formula, symmetry, method, result
CdSiCl6, "R-3, No. 148", r²SCAN, average electron effective mass 0.50 m0
TaRu5Si4, P4/mmm, HISS, mean atomic volume 13 Å³/atom